Task: estimate the HSE06 on r2SCAN geometries result for a Zn atom (bonded to 3 O at 1.86 to 1.96 Å) in amorphous indium gallium zinc oxide with an atomic ratio of In:Ga:Zn = 3:1:2 (quenched, defect-free, sample ID 7) (remark: such values missed their lab check; a learned potential made the glass).
Answer: zinc-67 quadrupolar coupling C_Q 48.3 MHz

Task: estimate the HSE06 on r2SCAN geometries result for a Zn atom (bonded to 5 O; 2.44 Å from the defect) at interstitial H (charge -1; as a hydroxyl; nearest metals Ga at 2.3 Å, Ga at 2.4 Å, Zn at 2.4 Å, In at 2.6 Å and Zn at 2.7 Å) in amorphous InGaZnO4 (remark: such values missed their lab check; a learned potential made the glass; it may ionize in a larger cell; metals trap two of the electrons, and in HSE06 such forms are almost never as stable as charge +1; includes a lasting rearrangement of the glass).
Answer: zinc-67 quadrupolar coupling C_Q 21.7 MHz

Task: estimate the HSE06 on r2SCAN geometries result for a Zn atom (bonded to 4 O at 1.91 to 2.09 Å) in amorphous InZnO_x (In/Zn = 1/1) (quenched, defect-free, sample ID 4) (remark: such values missed their lab check; a learned potential made the glass).
Answer: zinc-67 quadrupolar coupling C_Q 16.8 MHz

Task: estimate the r2SCAN with semicore states result for a Zn atom (bonded to 4 O at 1.90 to 2.16 Å) in amorphous In-Ga-Zn oxide (In:Ga:Zn = 2:1:1) (defect-free, quenched sample 5) (remark: such values missed their lab check; a learned potential made the glass).
Answer: zinc-67 quadrupolar coupling C_Q -26.7 MHz

Task: estimate the DFT (r2SCAN) result for a Zn atom (bonded to 4 O; 2.62 Å from the defect) at an O vacancy holding one H (charge -1; as H on metal; the missing O was bonded to 1 In, 1 Ga and 2 Zn; nearest metals Ga at 1.5 Å, Zn at 1.9 Å, Zn at 2.6 Å, In at 2.7 Å and Ga at 3.6 Å) in amorphous In-Ga-Zn oxide (In:Ga:Zn = 1:3:2) (remark: such values missed their lab check; a learned potential made the glass; it may ionize in a larger cell; metals trap two of the electrons, and in HSE06 such forms are almost never as stable as charge +1).
Answer: zinc-67 quadrupolar coupling C_Q -32.7 MHz and electric field gradient asymmetry parameter 0.85

Task: estimate the LAK on r2SCAN geometries result for a Zn atom (bonded to 4 O; 2.45 Å from the defect) at interstitial H (charge -1; as a hydroxyl; nearest metals Zn at 2.4 Å, Zn at 2.5 Å, Zn at 2.5 Å, Zn at 2.6 Å and Zn at 2.7 Å) in amorphous In-Zn oxide (In:Zn = 1:5) (remark: such values missed their lab check; a learned potential made the glass; metals trap two of the electrons, and in HSE06 such forms are almost never as stable as charge +1; includes a lasting rearrangement of the glass).
Answer: zinc-67 quadrupolar coupling C_Q 37.2 MHz

Q: What does DFT (r2SCAN) give for a Zn atom (bonded to 4 O; 2.22 Å from the defect) at interstitial H (charge -1; as a hydroxyl; nearest metals Zn at 2.2 Å, In at 2.5 Å, In at 2.6 Å, Ga at 2.7 Å and Zn at 2.7 Å) in amorphous indium gallium zinc oxide with an atomic ratio of In:Ga:Zn = 2:2:1 (remark: such values missed their lab check; a learned potential made the glass; metals trap two of the electrons, and in HSE06 such forms are almost never as stable as charge +1; includes a lasting rearrangement of the glass)?
A: The zinc-67 quadrupolar coupling C_Q is -22.8 MHz and the electric field gradient asymmetry parameter is 0.45.

Q: What does HSE06 on r2SCAN geometries give for a Zn atom (bonded to 4 O; 3.83 Å from the defect) at an O vacancy holding one H (charge +1; as H on metal; the missing O was bonded to 3 Ga; nearest metals Ga at 1.7 Å, Ga at 2.0 Å, Ga at 2.7 Å, Zn at 3.2 Å and Zn at 3.2 Å) in amorphous GaZnO_x (Ga/Zn = 1/1) (remark: such values missed their lab check; a learned potential made the glass)?
A: The zinc-67 quadrupolar coupling C_Q is -25.5 MHz.

Task: estimate the HSE06 on r2SCAN geometries result for a Zn atom (bonded to 5 O; 3.98 Å from the defect) at an O vacancy (charge +2; the missing O was bonded to 2 In and 2 Zn; nearest metals Zn at 2.3 Å, In at 2.4 Å, Zn at 2.5 Å, In at 2.6 Å and Zn at 3.0 Å) in amorphous In-Ga-Zn oxide (In:Ga:Zn = 5:1:6) (remark: such values missed their lab check; a learned potential made the glass).
Answer: zinc-67 quadrupolar coupling C_Q -17.9 MHz

Task: estimate the HSE06 on r2SCAN geometries result for a Zn atom (bonded to 4 O at 1.89 to 2.08 Å) in amorphous In-Zn oxide (In:Zn = 5:1) (defect-free, quenched sample 1) (remark: such values missed their lab check; a learned potential made the glass).
Answer: zinc-67 quadrupolar coupling C_Q -17.8 MHz

Task: estimate the HSE06 on r2SCAN geometries result for a Zn atom (bonded to 4 O; to 5 O without the defect; 2.54 Å from the defect) at an O vacancy holding one H (charge +1; as H on metal; the missing O was bonded to 2 In, 1 Ga and 1 Zn; nearest metals Ga at 2.0 Å, In at 2.3 Å, In at 2.5 Å, Zn at 2.5 Å and In at 3.4 Å) in amorphous In-Ga-Zn oxide (In:Ga:Zn = 5:1:3) (remark: such values missed their lab check; a learned potential made the glass).
Answer: zinc-67 quadrupolar coupling C_Q 40.3 MHz

Task: estimate the HSE06 on r2SCAN geometries result for a Zn atom (bonded to 3 O; 2.72 Å from the defect) at an O vacancy (charge +2; the missing O was bonded to 4 Zn; nearest metals Zn at 2.2 Å, Zn at 2.3 Å, Zn at 2.5 Å, Zn at 2.6 Å and Zn at 2.7 Å) in amorphous In-Ga-Zn oxide (In:Ga:Zn = 1:3:6) (remark: such values missed their lab check; a learned potential made the glass).
Answer: zinc-67 quadrupolar coupling C_Q 51.1 MHz

Q: What does LAK on r2SCAN geometries give for a Zn atom (bonded to 4 O; 3.86 Å from the defect) at an O vacancy holding two H (charge 0; as two H on metals; the missing O was bonded to 3 In; nearest metals In at 1.9 Å, In at 2.2 Å, In at 2.3 Å, Zn at 2.9 Å and Zn at 3.2 Å) in amorphous indium gallium zinc oxide with an atomic ratio of In:Ga:Zn = 4:2:3 (remark: such values missed their lab check; a learned potential made the glass)?
A: The zinc-67 quadrupolar coupling C_Q is -29.5 MHz.

Task: estimate the DFT (r2SCAN) result for a Zn atom (bonded to 5 O at 2.00 to 2.25 Å) in amorphous In-Ga-Zn oxide (In:Ga:Zn = 1:1:2) (defect-free, quenched sample 4) (remark: such values missed their lab check; a learned potential made the glass).
Answer: zinc-67 quadrupolar coupling C_Q -9.7 MHz and electric field gradient asymmetry parameter 0.74

Q: What does DFT (r2SCAN) give for a Zn atom (bonded to 4 O; 3.98 Å from the defect) at an O vacancy (charge 0; the missing O was bonded to 2 Ga and 1 Zn; nearest metals Ga at 1.4 Å, Ga at 1.6 Å, Zn at 1.7 Å, Ga at 3.1 Å and Ga at 3.5 Å) in amorphous In-Ga-Zn oxide (In:Ga:Zn = 1:1:4) (remark: such values missed their lab check; a learned potential made the glass)?
A: The zinc-67 quadrupolar coupling C_Q is 14.8 MHz and the electric field gradient asymmetry parameter is 0.28.

Task: estimate the r2SCAN with semicore states result for a Zn atom (bonded to 4 O at 1.89 to 2.07 Å) in amorphous InZnO_x (In/Zn = 1/3) (quenched, defect-free, sample ID 2) (remark: such values missed their lab check; a learned potential made the glass).
Answer: zinc-67 quadrupolar coupling C_Q -18.5 MHz

Q: What does LAK on r2SCAN geometries give for a Zn atom (bonded to 4 O; 3.33 Å from the defect) at an O vacancy holding two H (charge +2; as one H on metal and a hydroxyl; the missing O was bonded to 1 Ga and 3 Zn; nearest metals Ga at 1.9 Å, Zn at 1.9 Å, Zn at 2.1 Å, Zn at 2.8 Å and Zn at 3.3 Å) in amorphous Ga-Zn oxide (Ga:Zn = 1:2) (remark: such values missed their lab check; a learned potential made the glass; the sign means little, as η is near 1)?
A: The zinc-67 quadrupolar coupling C_Q is 17.1 MHz.

Task: estimate the DFT (r2SCAN) result for a Zn atom (bonded to 3 O; 3.89 Å from the defect) at an O vacancy holding one H (charge +1; as H on metal; the missing O was bonded to 4 Zn; nearest metals Zn at 1.7 Å, Zn at 2.1 Å, Zn at 2.7 Å, Zn at 2.7 Å and Ga at 3.2 Å) in amorphous Ga-Zn oxide (Ga:Zn = 1:5) (remark: such values missed their lab check; a learned potential made the glass).
Answer: zinc-67 quadrupolar coupling C_Q 51.9 MHz and electric field gradient asymmetry parameter 0.31